Computed values

amorphous InGaZnO4, Ga atom (neighbours O at 1.90, 1.90, 1.94 and 2.03 Å; H at 1.66 Å; nearest metal Ga at 2.82 Å; 1.66 Å from the defect) at an O vacancy holding one H (charge -1; as H on metal; the missing O was bonded to 2 Ga and 1 Zn; nearest metals Ga at 1.4 Å, Zn at 1.9 Å, Ga at 2.3 Å, Ga at 3.0 Å and Zn at 3.4 Å) / LAK on r2SCAN geometries (remark: such values missed their lab check; a learned potential made the glass; it may ionize in a larger cell; metals trap two of the electrons, and in HSE06 such forms are almost never as stable as charge +1) / C_Q(⁷¹Ga): -22.2 MHz / quadrupole asymmetry parameter η: 0.74
amorphous In-Ga oxide (In:Ga = 2:1), Ga atom (bonded to 4 O; 2.32 Å from the defect) at interstitial H (charge -1; as H on metal; nearest metals In at 1.9 Å, In at 1.9 Å, Ga at 2.3 Å, In at 3.2 Å and Ga at 3.3 Å) / r²SCAN (remark: such values missed their lab check; a learned potential made the glass; usually not the lowest form at this charge; the sign means little, as η is near 1) / C_Q(⁷¹Ga): 13.1 MHz / quadrupole asymmetry parameter η: 0.97
a-In–Ga–Zn–O with cation ratio In:Ga:Zn = 1:4:1, Ga atom (bonded to 5 O; 3.16 Å from the defect) at interstitial H (charge -1; as H on metal; nearest metals Ga at 1.6 Å, Zn at 2.4 Å, Ga at 2.8 Å, Zn at 2.9 Å and Ga at 3.0 Å) / r²SCAN (remark: such values missed their lab check; a learned potential made the glass; usually not the lowest form at this charge) / C_Q(⁷¹Ga): -18.8 MHz / quadrupole asymmetry parameter η: 0.37
a-In–Ga–Zn–O with cation ratio In:Ga:Zn = 2:3:1, Ga atom (bonded to 4 O at 1.80 to 1.93 Å), undefected host, quenched structure no. 6 / r2SCAN with semicore states (remark: such values missed their lab check; a learned potential made the glass) / C_Q(⁷¹Ga): 31.3 MHz
amorphous In-Ga-O with In:Ga = 1:5, Ga atom (bonded to 5 O; 2.99 Å from the defect) at an O vacancy with two H 4.2 and 7.2 Å away (charge +2; as one H on metal and a hydroxyl; the missing O was bonded to 3 Ga; the metals nearest to the vacant site are Ga at 1.9 Å, Ga at 2.2 Å, Ga at 2.3 Å, Ga at 3.0 Å and Ga at 3.0 Å) / LAK on r2SCAN geometries (remark: such values missed their lab check; a learned potential made the glass) / C_Q(⁷¹Ga): -7.6 MHz
amorphous Ga-Zn oxide (Ga:Zn = 1:1), Ga atom (bonded to 4 O at 1.83 to 1.88 Å) (the lower in coupling of 2 such), defect-free, quenched sample 3 / LAK on r2SCAN geometries (remark: such values missed their lab check; a learned potential made the glass) / C_Q(⁷¹Ga): 10.4 MHz
amorphous Ga-Zn-O with Ga:Zn = 1:2, Ga atom (bonded to 4 O at 1.79 to 1.88 Å), undefected host, quenched structure no. 3 / r2SCAN with semicore states (remark: such values missed their lab check; a learned potential made the glass; the sign means little, as η is near 1) / C_Q(⁷¹Ga): -15.4 MHz
amorphous Ga2O3, Ga atom (bonded to 4 O; 3.97 Å from the defect) at an O vacancy holding one H (charge +1; as H on metal; the missing O was bonded to 3 Ga; nearest metals Ga at 1.8 Å, Ga at 2.2 Å, Ga at 2.3 Å, Ga at 3.1 Å and Ga at 3.6 Å) / HSE06 on r2SCAN geometries (remark: such values missed their lab check; a learned potential made the glass) / C_Q(⁷¹Ga): 23.0 MHz
amorphous In-Ga-O with In:Ga = 1:2, Ga atom (neighbours O at 1.81, 1.89 and 1.92 Å; H at 1.54 Å; nearest metal Ga at 2.93 Å; 1.54 Å from the defect) at an O vacancy with two H 3.5 and 4.1 Å away (charge 0; as two H on metals; the missing O was bonded to 1 In and 2 Ga; the metals nearest to the vacant site are Ga at 2.0 Å, In at 2.0 Å, Ga at 2.3 Å, In at 3.0 Å and In at 3.5 Å) / HSE06 on r2SCAN geometries (remark: such values missed their lab check; a learned potential made the glass) / C_Q(⁷¹Ga): -23.2 MHz / quadrupole asymmetry parameter η: 0.81
a-In–Ga–Zn–O with cation ratio In:Ga:Zn = 3:2:1, Ga atom (bonded to 4 O at 1.84 to 1.89 Å), undefected host, quenched structure no. 6 / LAK on r2SCAN geometries (remark: such values missed their lab check; a learned potential made the glass) / C_Q(⁷¹Ga): -8.2 MHz
amorphous Ga-Zn oxide (Ga:Zn = 2:1), Ga atom (bonded to 4 O; 3.29 Å from the defect) at an O vacancy (charge 0; the missing O was bonded to 2 Ga and 1 Zn; nearest metals Ga at 1.5 Å, Ga at 1.5 Å, Zn at 2.3 Å, Ga at 2.9 Å and Ga at 3.3 Å) / LAK on r2SCAN geometries (remark: such values missed their lab check; a learned potential made the glass) / C_Q(⁷¹Ga): -14.8 MHz
a-In–Ga–Zn–O with cation ratio In:Ga:Zn = 1:3:6, Ga atom (bonded to 4 O; to 5 O without the defect; 3.27 Å from the defect) at two interstitial H from a split H2 (charge 0; as one H on metal and a hydroxyl; the metals nearest to either H are Zn at 1.7 Å, Zn at 1.8 Å, Ga at 2.3 Å, Zn at 2.5 Å and In at 2.7 Å) / HSE06 on r2SCAN geometries (remark: such values missed their lab check; a learned potential made the glass) / C_Q(⁷¹Ga): 31.3 MHz
amorphous Ga-Zn-O with Ga:Zn = 5:1, Ga atom (bonded to 4 O; 3.23 Å from the defect) at an O vacancy holding one H (charge -1; as H on metal; the missing O was bonded to 2 Ga and 1 Zn; nearest metals Ga at 1.4 Å, Ga at 1.8 Å, Zn at 2.8 Å, Ga at 3.2 Å and Ga at 3.3 Å) / r²SCAN (remark: such values missed their lab check; a learned potential made the glass; metals trap two of the electrons) / C_Q(⁷¹Ga): 7.9 MHz / quadrupole asymmetry parameter η: 0.65
a-In–Ga–Zn–O with cation ratio In:Ga:Zn = 2:1:3, Ga atom (bonded to 4 O at 1.79 to 1.89 Å), undefected host, quenched structure no. 7 / r2SCAN with semicore states (remark: such values missed their lab check; a learned potential made the glass) / C_Q(⁷¹Ga): 18.7 MHz
a-In–Ga–Zn–O with cation ratio In:Ga:Zn = 1:2:1, Ga atom (bonded to 4 O; 3.49 Å from the defect) at an O vacancy with two H 2.2 and 4.7 Å away (charge +2; as one H on metal and a hydroxyl; the missing O was bonded to 2 In, 1 Ga and 1 Zn; the metals nearest to the vacant site are Zn at 2.0 Å, Ga at 2.1 Å, In at 2.5 Å, In at 2.9 Å and Ga at 3.2 Å) / HSE06 on r2SCAN geometries (remark: such values missed their lab check; a learned potential made the glass) / C_Q(⁷¹Ga): 13.5 MHz
amorphous In-Ga-Zn oxide (In:Ga:Zn = 1:3:2), Ga atom (bonded to 4 O; 2.78 Å from the defect) at an O vacancy (charge +2; the missing O was bonded to 2 In and 1 Ga; nearest metals In at 2.2 Å, Ga at 2.8 Å, In at 3.0 Å, Zn at 3.2 Å and Ga at 3.3 Å) / HSE06 on r2SCAN geometries (remark: such values missed their lab check; a learned potential made the glass) / C_Q(⁷¹Ga): 27.0 MHz